Computed values

Formula & Space group & Case & Method & Remark & Result \\
\hline
Ru2Cl3Br3 & Pm & +1% biaxial strain in the (001) plane, other dimensions held & PBE+D3(BJ) & doubtful & DOS near E$_F$ (about ±0.4 eV) 0.607 states/eV per atom \\
ordered Sn$_{0.2}$Si$_{0.8}$C & P3m1, trigonal & (11-20) in-plane biaxial strain of +1% & GFN1-xTB (tight binding) & without LO-TO splitting & highest optical phonon frequency at Γ 841 cm^-1 \\
copper monoxide & - & nanosheet & SevenNet-0 (machine-learned potential) & doubtful; without LO-TO splitting & highest optical phonon frequency at Γ 479 cm^-1 \\
Rh4SbAs & R-3m & - & PET-OMat-S (machine-learned potential) & - & formation energy from the elements -0.37 eV per atom \\